First-principles data

- monoclinic Co<sub>7</sub>Te<sub>3</sub>O<sub>20</sub> [P2/m, No. 10]: r2SCAN+U incompressibility 204 GPa
- tetragonal Sc<sub>3</sub>V<sub>7</sub>C<sub>8</sub> (scandium vanadium carbide) [I4/m, No. 87]: DFT (r2SCAN) shear modulus 151 GPa, elastic modulus 366 GPa
- Ni3GeSbAs [Cmcm]: DFT (r2SCAN) crystallographic density D<sub>x</sub> 8.25 g/cc, signed distance to the hull of all other phases (positive above) 20 meV per atom, cohesive energy (E<sub>coh</sub>) 4.11 eV per atom, density of states at the Fermi level 0.44 per eV per atom
- cubic intermetallic TiTc<sub>2</sub>Al [Fm-3m, No. 225], (3 1 1) slab: DFT (r2SCAN) work function 3.73 eV
- Ta2WC2 [Pnma]: DFT (r2SCAN) incompressibility 314 GPa
- rhombohedral MgTiN<sub>2</sub> (magnesium titanium nitride) [R-3m, No. 166]: DFT (r2SCAN) computed smallest direct band-gap energy E<sub>g</sub>,dir 1.72 eV
- tetragonal BaCa<sub>2</sub>Ru<sub>4</sub>Si<sub>4</sub> (barium calcium ruthenium silicide) [I4mm, No. 107]: DFT (r2SCAN) shear modulus 32 GPa, elastic modulus 74 GPa
- monoclinic Zr<sub>28</sub>Ti<sub>8</sub>In<sub>8</sub>Pb<sub>5</sub>SnC<sub>20</sub>Bi<sub>6</sub>Te [Cm, No. 8], (0 0 1) slab, slab: large: the study of adsorption in BEEF-vdW (on RPBE's structures) BEEF-vdW ensemble uncertainty in the H adsorption energy 0.07 eV, σ(E<sub>ads</sub>) of OH from the BEEF-vdW ensemble 0.16 eV, BEEF-vdW ensemble spread of the difference between the H* and OH* binding energies 0.12 eV
- triclinic Cu<sub>4</sub>O<sub>4</sub>N [P-1, No. 2]: r2SCAN+U+rVV10 maximum on-site magnetic moment 0.64 μ_B, magnetisation μ<sub>0M</sub> 0.00 T, energy gain of the FM state over the most stable alternative spin configuration -43 meV per magnetic atom
- monoclinic CuMg<sub>4</sub>O<sub>5</sub> (copper magnesium oxide) [C2, No. 5]: r2SCAN+U crystallographic density D<sub>x</sub> 4.27 g/cc, signed distance to the hull of all other phases (positive above) 20 meV per atom
- V2TcFe [Fm-3m]: DFT (r2SCAN) magnetic moment per atom 0.24 μB/atom
- orthorhombic Hf<sub>3</sub>ZnO (hafnium zinc oxide) [Cmcm, No. 63], (0 0 1) slab: DFT (r2SCAN) E<sub>surf</sub> 2.04 J m-2
- MgGa2Al2O7 [P21/m], (001) surface: DFT (r2SCAN) E<sub>surf</sub> 1.27 J m-2
- monoclinic AlGaAgKO<sub>4</sub> [Pc, No. 7]: DFT (r2SCAN) atomic volume 13.9 Å³/atom
- tetragonal ordered ZrSe<sub>0.5</sub>S<sub>0.5</sub> [P4<sub>2</sub>/n, No. 86]: DFT (r2SCAN) crystallographic density D<sub>x</sub> 5.33 g/cc, signed distance to the hull of all other phases (positive above) 387 meV per atom, cohesive energy (E<sub>coh</sub>) 5.54 eV per atom, density of states at the Fermi level 0.59 per eV per atom
- triclinic CeHf<sub>3</sub>O<sub>8</sub> (cerium hafnium oxide) [P-1, No. 2]: DFT (r2SCAN) magnetic moment per atom 0.00 μB/atom